Simulation summary

intermetallic TiRh3 (No. 221), (111)-oriented surface, 13.2 Å film by HSE06 => D(E) averaged from about 0.2 eV below to about 0.2 eV above EF 0.642 states/eV per atom
intermetallic Ca2Ag (No. 189) by r²SCAN (remark: doubtful) => D(E) averaged from about 0.2 eV below to about 0.2 eV above EF 0.627 states/eV per atom
MgCoB (magnesium cobalt boride) (No. 129) by HSE06 => D(E) averaged from about 0.2 eV below to about 0.2 eV above EF 0.150 states/eV per atom
Zr8NO2, (10-10)-oriented slab, about 12 Å thick (on the ordered crystal's own axes), with C for the outermost O by HSEsol => D(E) averaged from about 0.2 eV below to about 0.2 eV above EF 0.461 states/eV per atom
intermetallic CaBi (No. 194) by LDA => D(E) averaged from about 0.2 eV below to about 0.2 eV above EF 0.356 states/eV per atom, mean carrier speed at the Fermi energy 7.533 10⁵ m/s
Rh3Ni4 (I4/mmm), (001) surface, 12.2 Å film by r2SCAN+rVV10 => D(E) averaged from about 0.2 eV below to about 0.2 eV above EF 1.027 states/eV per atom, spin polarisation in the vicinity of the Fermi level -60.27 %, largest atomic spin magnetic moment 1.062 Bohr magnetons
intermetallic CaY2Cu (No. 123), (110)-oriented surface, 12.4 Å film by r2SCAN+SOC => D(E) averaged from about 0.2 eV below to about 0.2 eV above EF 0.905 states/eV per atom
intermetallic Y2Ni2Sn (No. 127), (100)-oriented surface, 7.3 Å film by r²SCAN => D(E) averaged from about 0.2 eV below to about 0.2 eV above EF 0.670 states/eV per atom
LaAgSb2 (lanthanum silver antimonide) (No. 129), (100)-oriented surface, 6.6 Å film by GGA-PBEsol (remark: doubtful) => D(E) averaged from about 0.2 eV below to about 0.2 eV above EF 0.593 states/eV per atom
intermetallic Ta2W2Mo (No. 166) by OFR2 => D(E) averaged from about 0.2 eV below to about 0.2 eV above EF 0.528 states/eV per atom
intermetallic Fe5Co3Pd2 (No. 123) by GGA-PBEsol => D(E) averaged from about 0.2 eV below to about 0.2 eV above EF 0.840 states/eV per atom, spin polarisation in the vicinity of the Fermi level -66.41 %, largest atomic spin magnetic moment 3.043 Bohr magnetons
Ta4Co5, (100) film, about 12 Å thick ({110} on the underlying cubic axes), with Rh for the outermost Co by v2-sregTM => D(E) averaged from about 0.2 eV below to about 0.2 eV above EF 0.781 states/eV per atom
PtCu2 (P-3m1) by rVV10 => D(E) averaged from about 0.2 eV below to about 0.2 eV above EF 0.370 states/eV per atom
intermetallic ScHf4Zn5 (No. 123), (110)-oriented surface, 9.2 Å film by r2SCAN+SOC => D(E) averaged from about 0.2 eV below to about 0.2 eV above EF 0.801 states/eV per atom
Sc5As4S (No. 87) by r2SCAN+SOC => D(E) averaged from about 0.2 eV below to about 0.2 eV above EF 0.205 states/eV per atom
Mg3Y3Pd2Au, (10-10) film, about 13 Å thick (on the ordered crystal's own axes) by HSE06 => D(E) averaged from about 0.2 eV below to about 0.2 eV above EF 0.713 states/eV per atom
Y2GaTe (yttrium gallium telluride) (No. 166), (11-20)-oriented surface, 10.1 Å film by rev-vdW-DF2 => D(E) averaged from about 0.2 eV below to about 0.2 eV above EF 0.630 states/eV per atom
Mo2CSi (No. 187) by r2SCAN+SOC => D(E) averaged from about 0.2 eV below to about 0.2 eV above EF 0.371 states/eV per atom, mean carrier speed at the Fermi energy 4.308 10⁵ m/s
intermetallic MgBi2 (No. 12), (100)-oriented surface, 10.2 Å film by vdW-DF3-opt2 => D(E) averaged from about 0.2 eV below to about 0.2 eV above EF 0.547 states/eV per atom
Mg5AgSn4 (P4/mmm) by OFR2 => D(E) averaged from about 0.2 eV below to about 0.2 eV above EF 0.396 states/eV per atom
TaWC2 (tantalum tungsten carbide) (No. 187), (11-20)-oriented surface, 5.9 Å film by HSE06 => D(E) averaged from about 0.2 eV below to about 0.2 eV above EF 0.456 states/eV per atom
Nb4VGe3 (I4/mcm), (101) surface, 11.2 Å film by r²SCAN => D(E) averaged from about 0.2 eV below to about 0.2 eV above EF 0.572 states/eV per atom
intermetallic Ta5Mo4Co, (110)-oriented slab, about 9 Å thick by GGA-PBEsol => D(E) averaged from about 0.2 eV below to about 0.2 eV above EF 0.842 states/eV per atom
Cr4AuGaC2 (chromium gold gallium carbide) (No. 187) by GGA-PBEsol => D(E) averaged from about 0.2 eV below to about 0.2 eV above EF 1.040 states/eV per atom, shear modulus (VRH average) 94.78 GPa, E_Hill 247.4 GPa, elastic modulus C11 350.6 GPa, elastic modulus C12 120.0 GPa, elastic modulus C13 154.0 GPa
intermetallic Ti2CrZn (No. 123), (110)-oriented surface, 10.8 Å film by r2SCAN+rVV10 => D(E) averaged from about 0.2 eV below to about 0.2 eV above EF 1.194 states/eV per atom
SrNiSi2 (strontium nickel silicide) (No. 160) by HSE03 => D(E) averaged from about 0.2 eV below to about 0.2 eV above EF 0.268 states/eV per atom, mean carrier speed at the Fermi energy 5.403 10⁵ m/s
Y4N3 (R-3m) by r²SCAN => D(E) averaged from about 0.2 eV below to about 0.2 eV above EF 0.231 states/eV per atom
intermetallic Au4Ag3Sn2 (No. 12), (001)-oriented surface, 17.1 Å film by GGA-PBEsol => D(E) averaged from about 0.2 eV below to about 0.2 eV above EF 0.318 states/eV per atom
intermetallic Mg3ZrAu2 (No. 26), (110)-oriented surface, 12.1 Å film by HSE06 => D(E) averaged from about 0.2 eV below to about 0.2 eV above EF 0.427 states/eV per atom
NbRh (P4/mmm), (101) surface, 6.8 Å film by HSE12s+SOC => D(E) averaged from about 0.2 eV below to about 0.2 eV above EF 0.812 states/eV per atom
Pd4Au4Ag (I4/mmm), (100) surface, 16.9 Å film by r2SCAN+SOC => D(E) averaged from about 0.2 eV below to about 0.2 eV above EF 0.637 states/eV per atom
SnHf4C2Se (No. 187) by r2SCAN+SOC => D(E) averaged from about 0.2 eV below to about 0.2 eV above EF 0.302 states/eV per atom